At the r2SCAN+U level, CrVWO6 (P42nm) shows a G of 99 GPa and an elastic modulus of 258 GPa. At the r2SCAN level, TiNb4O5 (P4/mmm) shows a G of 149 GPa and an elastic modulus of 373 GPa. According to r2SCAN+U, Ba4SrFeW2O12 (P2/m) has a G of 49 GPa and an elastic modulus of 130 GPa. At the r2SCAN level, GaAlN2 (Pna21) shows a G of 123 GPa and an elastic modulus of 307 GPa. According to r2SCAN+U, FeSbO3 (Cm) has a G of 39 GPa and an elastic modulus of 101 GPa. According to r2SCAN, GaSbO4 (Cmmm) has a G of 110 GPa and an elastic modulus of 281 GPa. According to r2SCAN, KBa11Ru3OsH24O3F (Pm) has a G of 27 GPa and an elastic modulus of 70 GPa. At the r2SCAN level, Na3Li2SrNbNiAs4 (P1) shows a G of 26 GPa and an elastic modulus of 65 GPa. According to r2SCAN+rVV10, NiPtS2Cl2 (P2/m) has a G of 20 GPa and an elastic modulus of 50 GPa. At the r2SCAN+rVV10 level, CaCo2O4 (P21/m) shows a G of 78 GPa and an elastic modulus of 203 GPa. According to r2SCAN+rVV10, Cu2HgSnTe4 (I-4) has a G of 20 GPa and an elastic modulus of 54 GPa. According to r2SCAN, SrMgSn2O6 (R3) has a G of 64 GPa and an elastic modulus of 165 GPa. According to r2SCAN, ScMo2 (P63/mmc) has a G of 47 GPa and an elastic modulus of 128 GPa. According to r2SCAN, Ba2Ge (Pnma) has a G of 12 GPa and an elastic modulus of 32 GPa. According to r2SCAN, Y5Ga2Pb13 (P2/m) has a G of 15 GPa and an elastic modulus of 42 GPa. According to r2SCAN, BaNb2O6 (Pbcn) has a G of 41 GPa and an elastic modulus of 106 GPa.